Relaxed structures from a DFT study of Ta(NMe2)5 adsorbed on bare NiSi(010), in the setting Pnma, whose b is the shortest axis

They can include metastable forms and reference structures, such as a clean host or a free molecule. Learned potentials proposed many of the starting structures, and made any amorphous part.

A slab (C10H30N5Ni80Si80Ta), relaxed in r2SCAN+rVV10 with the first 64 atoms held:
206
Lattice="15.057 0 0 -1.2938 15.0013 0 0 0 31" pbc="T T F"
Si 0.959 0.353 5
Si 8.488 0.353 5
Si 4.033 0.986 5
Si 11.562 0.986 5
Ni 6.283 1.199 5
Ni 13.811 1.199 5
Ni 0.978 2.612 5
Ni 8.506 2.612 5
Si 4.4 4.103 5
Si 11.929 4.103 5
Si -0.054 4.736 5
Si 7.474 4.736 5
Ni 2.195 4.949 5
Ni 9.724 4.949 5
Ni 4.419 6.363 5
Ni 11.947 6.363 5
Si 0.312 7.853 5
Si 7.841 7.853 5
Si 3.386 8.487 5
Si 10.915 8.487 5
Ni 5.636 8.699 5
Ni 13.165 8.699 5
Ni 0.331 10.113 5
Ni 7.859 10.113 5
Si 3.753 11.604 5
Si 11.282 11.604 5
Si -0.701 12.237 5
Si 6.827 12.237 5
Ni 1.548 12.45 5
Ni 9.077 12.45 5
Ni 3.772 13.863 5
Ni 11.3 13.863 5
Ni 2.463 1.138 6.674
Ni 9.991 1.138 6.674
Ni 4.686 2.551 6.674
Ni 12.215 2.551 6.674
Si 6.936 2.764 6.674
Si 14.464 2.764 6.674
Si 2.482 3.398 6.674
Si 10.01 3.398 6.674
Ni 5.904 4.888 6.674
Ni 13.432 4.888 6.674
Ni 0.599 6.302 6.674
Ni 8.127 6.302 6.674
Si 2.848 6.515 6.674
Si 10.377 6.515 6.674
Si 5.922 7.148 6.674
Si 13.451 7.148 6.674
Ni 1.816 8.639 6.674
Ni 9.344 8.639 6.674
Ni 4.04 10.052 6.674
Ni 11.568 10.052 6.674
Si 6.289 10.265 6.674
Si 13.818 10.265 6.674
Si 1.835 10.898 6.674
Si 9.363 10.898 6.674
Ni 5.257 12.389 6.674
Ni 12.785 12.389 6.674
Ni -0.048 13.802 6.674
Ni 7.48 13.802 6.674
Si 2.201 14.015 6.674
Si 9.73 14.015 6.674
Si 5.275 14.649 6.674
Si 12.804 14.649 6.674
Si 8.348 0.468 8.181
Si 11.723 0.871 8.178
Si 11.801 4.222 8.177
Si 0.083 4.604 8.185
Si 0.173 7.986 8.173
Si 3.523 8.377 8.179
Si 3.639 11.717 8.19
Si 6.952 12.118 8.188
Ni 11.892 6.457 8.34
Ni 5.74 8.658 8.343
Ni 13.091 8.79 8.348
Si 1.065 0.293 8.426
Si 3.942 1.059 8.442
Ni 13.949 1.158 8.411
Ni 6.209 1.277 8.373
Ni 1.07 2.556 8.391
Ni 8.449 2.705 8.352
Si 4.475 4.037 8.409
Si 7.415 4.817 8.413
Ni 2.296 4.879 8.413
Ni 9.668 5.034 8.378
Ni 4.505 6.306 8.386
Si 7.935 7.796 8.422
Si 10.838 8.571 8.422
Ni 7.95 10.06 8.364
Ni 0.269 10.22 8.376
Si 11.366 11.552 8.419
Si -0.764 12.331 8.411
Ni 9.172 12.405 8.351
Ni 1.495 12.529 8.373
Ni 11.404 13.818 8.391
Ni 3.717 13.951 8.358
Ni 10.007 1.135 9.561
Ni 12.251 2.57 9.601
Ni 13.448 4.881 9.584
Ni 0.563 6.328 9.585
Ni 1.824 8.643 9.591
Ni 4.048 10.062 9.621
Ni 5.281 12.373 9.624
Ni 7.469 13.815 9.606
Si 10.108 3.354 9.884
Si 2.783 6.62 9.881
Si 13.497 7.132 9.89
Si 6.269 10.331 9.913
Si 1.946 10.868 9.902
Si 9.676 14.098 9.886
Si 5.358 14.609 9.906
Si 14.499 2.869 10.018
Ni 4.656 2.598 10.217
Si 6.958 2.681 10.17
Ni 5.986 4.893 10.225
Si 10.426 6.478 10.158
Si 5.89 7.198 10.154
Ni 11.537 10.126 10.239
Si 13.806 10.14 10.169
Si 9.267 10.925 10.168
Ni 12.853 12.405 10.227
Ni -0.058 13.877 10.236
Si 2.245 13.909 10.183
Si 12.788 14.727 10.226
Ni 2.529 1.066 10.328
Si 2.185 3.305 10.306
Ni 8.13 6.381 10.251
Ni 9.415 8.64 10.255
Si 4.049 4.49 11.393
Ni 1.853 5.275 11.432
Si 11.204 1.245 11.497
Ni 8.88 2.334 11.49
Si 12.162 3.774 11.522
Si 14.571 5.088 11.536
Ni 12.305 6.093 11.518
Ni 4.208 6.683 11.545
Si 0.551 7.534 11.545
Ni 5.344 9.031 11.525
Ni 0.684 9.831 11.475
Si -0.264 11.928 11.459
Ni 8.769 12.793 11.507
Ni 4.149 13.57 11.52
Si 8.766 0.009 11.572
Si 4.462 0.697 11.59
Ni 6.651 0.985 11.611
Ni 13.502 1.606 11.639
Si 7.858 4.46 11.604
Ni 10.05 4.763 11.557
Ni 13.483 8.474 11.631
Si 3.036 8.704 11.555
Ni 7.633 10.427 11.625
Si 4.042 11.244 11.595
Si 10.965 11.974 11.587
Ni 1.924 12.221 11.633
Si 6.472 12.451 11.591
Ni 11.076 14.2 11.557
Si 7.551 8.202 11.669
Si 11.271 8.221 11.68
Si 0.657 0.7 11.85
Ni 0.536 3.032 12.064
H 3.122 2.841 13.151
H 12.646 13.965 13.377
H -1.029 12.876 13.452
N -0.539 14.935 13.491
H 2.869 0.168 13.567
H 2.011 5.258 13.64
H 10.963 14.715 13.617
H 1.011 13.512 13.688
C 13.622 13.836 13.829
N 1.218 3.315 14.005
C 0.787 14.549 13.988
C 2.592 2.797 14.111
H 11.821 3.394 14.207
H 0.326 5.232 14.192
C 1.293 4.751 14.304
H 12.315 5.091 14.297
H 2.594 1.772 14.455
Ta 14.521 2.091 14.481
H 10.987 0.226 14.704
C 10.759 14.964 14.659
H 3.176 3.391 14.82
C 12.308 4.136 14.84
H 13.524 13.734 14.911
N 12.87 1.065 15.124
H 0.818 14.607 15.079
N 13.658 3.725 15.193
H 1.662 4.905 15.327
H 10.902 14.057 15.266
H 11.704 4.269 15.747
H 14.111 5.584 16.089
N 0.43 1.505 16.157
H 11.305 1.866 16.298
C 14.116 4.513 16.323
C 12.307 1.441 16.427
H 1.794 3.109 16.384
H 12.998 14.804 16.542
H 0.061 4.233 16.631
C 1.535 2.161 16.837
H 2.436 1.53 16.853
H 12.933 2.158 16.949
C 0.085 0.334 16.955
H -0.358 14.641 17.015
H 12.197 0.556 17.066
H 13.442 4.364 17.178
H 1.261 2.351 17.884
H 14.903 0.627 17.986

A slab (C10H30N5Ni80Si80Ta), relaxed in r2SCAN+rVV10 with the first 64 atoms held:
206
Lattice="15.057 0 0 -1.2938 15.0013 0 0 0 31" pbc="T T F"
Si 0.959 0.353 5
Si 8.488 0.353 5
Si 4.033 0.986 5
Si 11.562 0.986 5
Ni 6.283 1.199 5
Ni 13.811 1.199 5
Ni 0.978 2.612 5
Ni 8.506 2.612 5
Si 4.4 4.103 5
Si 11.929 4.103 5
Si -0.054 4.736 5
Si 7.474 4.736 5
Ni 2.195 4.949 5
Ni 9.724 4.949 5
Ni 4.419 6.363 5
Ni 11.947 6.363 5
Si 0.312 7.853 5
Si 7.841 7.853 5
Si 3.386 8.487 5
Si 10.915 8.487 5
Ni 5.636 8.699 5
Ni 13.165 8.699 5
Ni 0.331 10.113 5
Ni 7.859 10.113 5
Si 3.753 11.604 5
Si 11.282 11.604 5
Si -0.701 12.237 5
Si 6.827 12.237 5
Ni 1.548 12.45 5
Ni 9.077 12.45 5
Ni 3.772 13.863 5
Ni 11.3 13.863 5
Ni 2.463 1.138 6.674
Ni 9.991 1.138 6.674
Ni 4.686 2.551 6.674
Ni 12.215 2.551 6.674
Si 6.936 2.764 6.674
Si 14.464 2.764 6.674
Si 2.482 3.398 6.674
Si 10.01 3.398 6.674
Ni 5.904 4.888 6.674
Ni 13.432 4.888 6.674
Ni 0.599 6.302 6.674
Ni 8.127 6.302 6.674
Si 2.848 6.515 6.674
Si 10.377 6.515 6.674
Si 5.922 7.148 6.674
Si 13.451 7.148 6.674
Ni 1.816 8.639 6.674
Ni 9.344 8.639 6.674
Ni 4.04 10.052 6.674
Ni 11.568 10.052 6.674
Si 6.289 10.265 6.674
Si 13.818 10.265 6.674
Si 1.835 10.898 6.674
Si 9.363 10.898 6.674
Ni 5.257 12.389 6.674
Ni 12.785 12.389 6.674
Ni -0.048 13.802 6.674
Ni 7.48 13.802 6.674
Si 2.201 14.015 6.674
Si 9.73 14.015 6.674
Si 5.275 14.649 6.674
Si 12.804 14.649 6.674
Si 8.367 0.464 8.194
Si 11.682 0.87 8.195
Si 11.796 4.225 8.193
Si 0.079 4.62 8.182
Si 0.187 7.973 8.186
Si 3.514 8.369 8.186
Si 3.632 11.725 8.187
Si 6.953 12.133 8.195
Ni 13.903 1.155 8.347
Ni 8.455 2.7 8.349
Ni 2.298 4.903 8.348
Ni 4.503 6.303 8.348
Ni 3.722 13.96 8.347
Si 1.045 0.302 8.415
Si 3.971 1.073 8.424
Ni 6.227 1.281 8.367
Ni 1.069 2.562 8.371
Si 4.492 4.037 8.424
Si 7.41 4.812 8.421
Ni 9.664 5.036 8.383
Ni 11.881 6.47 8.396
Si 7.933 7.801 8.414
Si 10.844 8.582 8.438
Ni 5.735 8.651 8.368
Ni 13.101 8.785 8.382
Ni 7.945 10.067 8.379
Ni 0.273 10.208 8.367
Si -0.767 12.318 8.418
Ni 9.177 12.401 8.36
Ni 1.49 12.534 8.373
Ni 11.384 13.803 8.371
Si 11.377 11.52 8.459
Ni 10.003 1.128 9.633
Ni 12.205 2.563 9.623
Ni 13.447 4.882 9.597
Ni 0.6 6.312 9.607
Ni 1.836 8.622 9.615
Ni 4.028 10.065 9.61
Ni 5.268 12.396 9.626
Ni 7.471 13.823 9.634
Si 14.425 2.832 9.898
Si 10.08 3.358 9.904
Si 2.824 6.58 9.906
Si 13.54 7.124 9.908
Si 6.237 10.362 9.899
Si 1.921 10.862 9.896
Si 9.695 14.091 9.911
Si 5.347 14.63 9.915
Si 6.979 2.683 10.169
Si 2.428 3.44 10.162
Ni 5.975 4.864 10.246
Ni 8.116 6.363 10.227
Si 10.416 6.522 10.213
Si 5.777 7.128 10.157
Si 13.82 10.163 10.19
Si 9.304 10.935 10.173
Ni 12.855 12.39 10.239
Ni -0.046 13.889 10.232
Si 2.252 13.966 10.16
Si 12.73 14.685 10.163
Ni 2.544 1.145 10.251
Ni 4.681 2.626 10.259
Ni 9.411 8.643 10.263
Ni 11.54 10.105 10.363
Ni 13.522 1.532 11.52
Ni 8.868 2.343 11.532
Si -0.384 4.931 11.512
Ni 1.903 5.285 11.523
Ni 12.3 6.121 11.488
Si 7.47 8.237 11.459
Ni 5.31 9.028 11.489
Ni 0.673 9.836 11.48
Si -0.299 11.981 11.547
Ni 8.779 12.785 11.518
Ni 4.129 13.599 11.53
Si 8.726 0.022 11.593
Si 0.663 0.704 11.629
Ni 6.612 1.007 11.617
Si 11.214 1.218 11.587
Ni 0.772 2.917 11.58
Si 12.171 3.799 11.555
Si 7.851 4.46 11.628
Ni 10.046 4.774 11.57
Ni 4.164 6.675 11.644
Si 0.569 7.504 11.562
Ni 13.501 8.47 11.647
Si 3.013 8.698 11.587
Ni 7.627 10.443 11.592
Si 4.003 11.273 11.571
Si 10.992 11.991 11.629
Ni 1.89 12.262 11.581
Si 6.47 12.477 11.586
Ni 11.08 14.197 11.609
Si 4.407 0.723 11.655
Si 4.101 4.447 11.669
Si 11.265 8.246 11.885
H 8.921 9.606 13.218
H 8.77 7.275 13.43
N 10.598 8.359 13.633
H 13.481 10.958 13.552
H 10.207 6.274 13.693
H 10.369 10.479 13.699
C 9.797 9.57 13.887
H 13.585 4.894 14.036
C 9.726 7.213 13.968
H 0.46 9.6 13.973
H 14.338 6.435 14.403
C 13.157 10.634 14.552
H 12.068 10.691 14.559
H 11.317 4.448 14.708
C 13.72 5.639 14.825
N 13.62 9.282 14.821
C 0.013 9.214 14.898
H 9.431 9.561 14.911
H 9.494 7.223 15.039
H 0.353 8.189 15.037
N 12.421 6.144 15.251
H 13.554 11.346 15.287
C 11.526 5.054 15.599
Ta 12.301 8.06 15.588
H 14.256 5.171 15.659
H 0.376 9.825 15.734
H 10.575 5.419 15.986
H 11.983 4.398 16.35
H 10.962 10.917 16.256
N 10.838 8.851 16.669
C 10.541 10.233 16.991
H 9.458 10.407 17.019
N 13.445 7.81 17.215
H 13.665 9.905 17.384
H 13.35 5.73 17.509
H 10.631 6.919 17.503
C 10.308 7.949 17.677
H 9.21 7.954 17.673
C 13.723 6.625 17.999
C 13.84 8.995 17.961
H 10.944 10.501 17.977
H -0.255 6.503 18.166
H -0.151 8.96 18.221
H 10.651 8.23 18.683
H 13.277 9.079 18.901
H 13.25 6.688 18.991

A slab (C10H30N5Ni80Si80Ta), relaxed in r2SCAN+rVV10 with the first 64 atoms held:
206
Lattice="15.057 0 0 -1.2938 15.0013 0 0 0 31" pbc="T T F"
Si 0.959 0.353 5
Si 8.488 0.353 5
Si 4.033 0.986 5
Si 11.562 0.986 5
Ni 6.283 1.199 5
Ni 13.811 1.199 5
Ni 0.978 2.612 5
Ni 8.506 2.612 5
Si 4.4 4.103 5
Si 11.929 4.103 5
Si -0.054 4.736 5
Si 7.474 4.736 5
Ni 2.195 4.949 5
Ni 9.724 4.949 5
Ni 4.419 6.363 5
Ni 11.947 6.363 5
Si 0.312 7.853 5
Si 7.841 7.853 5
Si 3.386 8.487 5
Si 10.915 8.487 5
Ni 5.636 8.699 5
Ni 13.165 8.699 5
Ni 0.331 10.113 5
Ni 7.859 10.113 5
Si 3.753 11.604 5
Si 11.282 11.604 5
Si -0.701 12.237 5
Si 6.827 12.237 5
Ni 1.548 12.45 5
Ni 9.077 12.45 5
Ni 3.772 13.863 5
Ni 11.3 13.863 5
Ni 2.463 1.138 6.674
Ni 9.991 1.138 6.674
Ni 4.686 2.551 6.674
Ni 12.215 2.551 6.674
Si 6.936 2.764 6.674
Si 14.464 2.764 6.674
Si 2.482 3.398 6.674
Si 10.01 3.398 6.674
Ni 5.904 4.888 6.674
Ni 13.432 4.888 6.674
Ni 0.599 6.302 6.674
Ni 8.127 6.302 6.674
Si 2.848 6.515 6.674
Si 10.377 6.515 6.674
Si 5.922 7.148 6.674
Si 13.451 7.148 6.674
Ni 1.816 8.639 6.674
Ni 9.344 8.639 6.674
Ni 4.04 10.052 6.674
Ni 11.568 10.052 6.674
Si 6.289 10.265 6.674
Si 13.818 10.265 6.674
Si 1.835 10.898 6.674
Si 9.363 10.898 6.674
Ni 5.257 12.389 6.674
Ni 12.785 12.389 6.674
Ni -0.048 13.802 6.674
Ni 7.48 13.802 6.674
Si 2.201 14.015 6.674
Si 9.73 14.015 6.674
Si 5.275 14.649 6.674
Si 12.804 14.649 6.674
Si 8.347 0.482 8.178
Si 11.724 0.867 8.172
Si 11.792 4.215 8.176
Si 0.084 4.609 8.173
Si 0.168 7.993 8.163
Si 3.522 8.373 8.175
Si 3.63 11.748 8.188
Si 6.975 12.107 8.167
Ni 11.884 6.458 8.337
Ni 9.191 12.399 8.341
Si 1.079 0.292 8.434
Ni 13.952 1.155 8.402
Ni 6.207 1.288 8.368
Ni 1.067 2.559 8.385
Ni 8.422 2.709 8.415
Si 4.466 4.045 8.396
Si 7.397 4.808 8.417
Ni 2.284 4.896 8.397
Ni 9.658 5.021 8.392
Ni 4.501 6.308 8.375
Si 7.928 7.786 8.424
Ni 5.741 8.648 8.357
Si 10.837 8.572 8.42
Ni 13.089 8.796 8.351
Ni 7.959 10.049 8.372
Ni 0.272 10.223 8.36
Si 11.376 11.544 8.42
Si -0.762 12.335 8.415
Ni 1.49 12.548 8.378
Ni 11.413 13.812 8.374
Ni 3.709 13.989 8.412
Si 3.929 1.077 8.452
Ni 10.021 1.111 9.573
Ni 12.251 2.558 9.61
Ni 13.439 4.892 9.553
Ni 0.564 6.339 9.572
Ni 1.821 8.642 9.58
Ni 4.046 10.069 9.588
Ni 5.304 12.389 9.577
Ni 7.497 13.809 9.565
Si 10.113 3.33 9.892
Si 2.787 6.625 9.883
Si 13.498 7.141 9.882
Si 6.263 10.349 9.896
Si 1.937 10.866 9.883
Si 9.706 14.076 9.882
Si 5.414 14.646 9.932
Si 14.485 2.885 9.986
Ni 4.567 2.637 10.206
Ni 5.962 4.861 10.232
Ni 8.118 6.367 10.25
Si 10.42 6.489 10.158
Si 5.855 7.162 10.175
Ni 11.554 10.124 10.239
Si 13.828 10.148 10.168
Si 9.295 10.931 10.165
Ni 12.866 12.396 10.228
Si 2.257 13.981 10.239
Si 12.768 14.7 10.2
Si 6.849 2.45 10.322
Si 2.164 3.338 10.299
Ni 9.418 8.642 10.253
Ni -0.042 13.896 10.276
Ni 2.547 1.095 10.383
Si 4.004 4.514 11.414
Ni 1.827 5.305 11.449
Ni 4.152 13.564 11.445
Si 11.224 1.236 11.524
Ni 8.883 2.29 11.49
Si 12.157 3.797 11.508
Si 7.865 4.386 11.468
Ni 10.038 4.765 11.542
Si 14.555 5.136 11.491
Ni 12.305 6.099 11.505
Si 3.024 8.741 11.549
Ni 5.335 9.04 11.495
Ni 0.706 9.825 11.488
Si -0.257 11.924 11.496
Ni 8.787 12.785 11.506
Ni 13.502 1.582 11.611
Ni 4.164 6.707 11.588
Si 0.573 7.529 11.555
Si 7.537 8.216 11.627
Ni 13.496 8.476 11.625
Ni 7.633 10.441 11.6
Si 4.045 11.257 11.555
Si 10.984 11.96 11.62
Ni 1.926 12.23 11.595
Si 6.471 12.483 11.563
Ni 11.077 14.195 11.586
Si 7.635 14.943 11.567
Si 4.617 0.839 11.683
Si 11.28 8.229 11.679
Si 0.618 0.717 11.773
Ni 6.853 0.731 11.875
Ni 0.486 3.089 12.019
H 5.448 3.24 13.217
H 1.398 14.956 13.227
N 5.33 1.14 13.337
H 13.795 12.935 13.424
H 12.456 14.082 13.399
N -0.694 14.981 13.538
H 2.554 2.263 13.927
C 13.434 13.88 13.85
H 3.89 14.114 13.9
C 5.492 2.449 13.966
C 0.687 14.688 14.01
N 0.785 3.419 14.059
H 2.801 3.997 14.075
Ta 14.628 1.8 14.16
H 11.08 3.218 14.248
H 1.01 5.509 14.164
H 0.797 13.619 14.2
C 5.35 0.09 14.361
C 2.186 3.16 14.423
H 12.563 4.149 14.396
H 14.414 4.955 14.395
H 6.47 2.5 14.455
H 11.131 0.773 14.57
C 0.397 4.723 14.617
N 12.778 2.075 14.733
H 4.721 2.627 14.724
C 12.017 3.305 14.814
H 6.322 0.075 14.862
H 2.225 0.246 14.91
H 13.315 13.758 14.927
H 4.576 0.274 15.119
H 12.598 0.028 15.217
C 12.004 0.943 15.214
H 2.291 3.055 15.51
H 0.556 4.732 15.701
H 11.77 3.526 15.862
N 0.109 1.225 16.048
H 11.655 1.127 16.238
H -0.371 14.267 16.181
H 14.341 3.126 16.548
C 0.675 0.121 16.798
C 14.758 2.236 17.022
H 1.592 0.422 17.327
H 0.555 2.558 17.633
H 13.728 14.781 17.565
H 13.992 1.842 17.705

A slab (C10H30N5Ni80Si80Ta), relaxed in rev-vdW-DF2 with the first 64 atoms held:
206
Lattice="15.1925 0 0 -1.3054 15.1363 0 0 0 31.279" pbc="T T F"
Si 0.968 0.356 5.045
Si 8.564 0.356 5.045
Si 4.069 0.995 5.045
Si 11.666 0.995 5.045
Ni 6.34 1.21 5.045
Ni 13.935 1.21 5.045
Ni 0.987 2.635 5.045
Ni 8.583 2.635 5.045
Si 4.44 4.14 5.045
Si 12.036 4.14 5.045
Si -0.054 4.779 5.045
Si 7.541 4.779 5.045
Ni 2.215 4.993 5.045
Ni 9.812 4.993 5.045
Ni 4.459 6.42 5.045
Ni 12.055 6.42 5.045
Si 0.315 7.924 5.045
Si 7.912 7.924 5.045
Si 3.417 8.563 5.045
Si 11.013 8.563 5.045
Ni 5.687 8.777 5.045
Ni 13.284 8.777 5.045
Ni 0.334 10.204 5.045
Ni 7.93 10.204 5.045
Si 3.787 11.708 5.045
Si 11.383 11.708 5.045
Si -0.707 12.347 5.045
Si 6.888 12.347 5.045
Ni 1.562 12.562 5.045
Ni 9.159 12.562 5.045
Ni 3.806 13.988 5.045
Ni 11.402 13.988 5.045
Ni 2.485 1.148 6.734
Ni 10.081 1.148 6.734
Ni 4.728 2.574 6.734
Ni 12.325 2.574 6.734
Si 6.998 2.789 6.734
Si 14.594 2.789 6.734
Si 2.504 3.429 6.734
Si 10.1 3.429 6.734
Ni 5.957 4.932 6.734
Ni 13.553 4.932 6.734
Ni 0.604 6.359 6.734
Ni 8.2 6.359 6.734
Si 2.874 6.574 6.734
Si 10.47 6.574 6.734
Si 5.975 7.212 6.734
Si 13.572 7.212 6.734
Ni 1.832 8.717 6.734
Ni 9.428 8.717 6.734
Ni 4.076 10.143 6.734
Ni 11.672 10.143 6.734
Si 6.346 10.357 6.734
Si 13.942 10.357 6.734
Si 1.851 10.996 6.734
Si 9.447 10.996 6.734
Ni 5.304 12.5 6.734
Ni 12.9 12.5 6.734
Ni -0.048 13.926 6.734
Ni 7.547 13.926 6.734
Si 2.221 14.141 6.734
Si 9.818 14.141 6.734
Si 5.323 14.781 6.734
Si 12.919 14.781 6.734
Si 8.453 0.464 8.277
Si 11.814 0.901 8.279
Si 11.925 4.255 8.264
Si 0.077 4.663 8.265
Si 0.191 8.053 8.251
Si 3.553 8.471 8.26
Si 3.69 11.825 8.273
Si 7.008 12.251 8.274
Ni 6.279 1.282 8.437
Ni 8.528 2.721 8.425
Ni 9.761 5.075 8.442
Ni 12 6.514 8.413
Ni 5.791 8.739 8.414
Ni 13.219 8.861 8.421
Ni 8.015 10.162 8.436
Ni 0.279 10.306 8.427
Ni 9.25 12.516 8.419
Ni 1.517 12.647 8.449
Ni 11.494 13.943 8.442
Ni 3.753 14.079 8.424
Si 1.091 0.298 8.518
Si 3.99 1.087 8.521
Ni 14.073 1.162 8.494
Ni 1.077 2.584 8.455
Si 4.527 4.085 8.477
Ni 2.315 4.923 8.478
Si 7.494 4.867 8.482
Ni 4.542 6.37 8.452
Si 8.015 7.881 8.493
Si 10.95 8.658 8.492
Si 11.478 11.662 8.491
Si -0.755 12.449 8.483
Ni 10.104 1.136 9.723
Ni 12.341 2.608 9.72
Ni 13.575 4.926 9.704
Ni 0.565 6.391 9.69
Ni 1.845 8.716 9.692
Ni 4.077 10.161 9.726
Ni 5.331 12.486 9.74
Ni 7.53 13.941 9.738
Si 10.168 3.387 9.976
Si 2.807 6.672 9.956
Si 13.612 7.188 9.978
Si 6.318 10.412 9.995
Si 1.936 10.954 9.973
Si 9.767 14.194 9.972
Si 5.382 14.743 9.996
Si 14.629 2.884 10.095
Si 10.516 6.53 10.24
Si 5.93 7.261 10.238
Si 13.952 10.224 10.239
Si 9.366 11.028 10.249
Ni 4.704 2.63 10.301
Si 7.018 2.699 10.25
Ni 6.04 4.938 10.298
Ni 8.199 6.44 10.325
Ni 9.502 8.721 10.328
Ni 11.654 10.209 10.315
Ni 12.976 12.487 10.3
Si 2.286 14.051 10.268
Si 12.901 14.794 10.284
Ni 2.568 1.09 10.427
Si 2.233 3.361 10.366
Ni -0.043 13.999 10.37
Si 4.099 4.544 11.491
Ni 13.659 1.494 11.579
Ni 8.917 2.39 11.609
Si 12.185 3.851 11.632
Ni 1.884 5.348 11.55
Ni 12.403 6.167 11.632
Ni 5.399 9.099 11.629
Ni 0.699 9.905 11.605
Si -0.288 12.014 11.604
Ni 8.874 12.884 11.632
Si 8.822 0.039 11.707
Si 4.487 0.722 11.746
Ni 6.693 1.003 11.716
Si 11.344 1.181 11.68
Si 7.883 4.526 11.728
Ni 10.089 4.833 11.657
Si 14.745 5.049 11.671
Ni 4.234 6.753 11.652
Si 0.53 7.585 11.689
Ni 13.596 8.56 11.721
Si 3.065 8.779 11.683
Ni 7.717 10.499 11.706
Si 4.047 11.363 11.719
Si 11.095 12.031 11.735
Ni 1.919 12.336 11.696
Si 6.557 12.536 11.713
Ni 4.178 13.703 11.65
Ni 11.182 14.268 11.659
Si 7.636 8.26 11.767
Si 11.363 8.318 11.778
Si 0.683 0.721 11.927
Ni 0.663 3.006 12.079
H 13.486 13.502 13.074
H 3.238 3.625 13.37
H 0.768 13.515 13.57
H 3.131 1.901 13.734
N 0.729 0.021 13.817
H 13.735 2.59 13.794
H 1.567 15.065 13.874
C 13.503 14.166 13.952
H 12.531 14.681 13.994
C 2.806 2.892 14.083
N 1.345 3.017 14.134
H 1.623 5.135 14.139
C 0.695 14.456 14.15
C 1.086 4.358 14.716
H 0.019 4.607 14.694
H 12.293 2.354 14.82
C 13.278 2.853 14.765
H 13.113 3.947 14.765
H 13.647 13.556 14.853
H 3.264 3.116 15.063
H 0.727 14.184 15.221
Ta 0.57 1.437 15.492
H 3.66 0.767 15.717
H 1.451 4.409 15.765
N 14.133 2.439 15.87
H 12.999 0.209 16.207
H 12.184 13.668 16.531
C 3.428 1.205 16.693
N 2.059 1.709 16.764
C 12.33 14.719 16.844
N 13.734 15.118 16.758
H 4.151 2.019 16.874
H 12.48 2.537 17.173
C 13.559 2.772 17.166
H -0.722 13.183 17.245
H 13.667 3.853 17.372
H 3.596 0.434 17.469
C -0.675 14.23 17.606
H 0.379 14.529 17.631
H 11.97 14.793 17.888
H 14.041 2.201 17.969
C 1.8 2.305 18.071
H 0.817 2.788 18.108
H 2.557 3.081 18.285
H -1.064 14.224 18.643
H 1.85 1.547 18.875
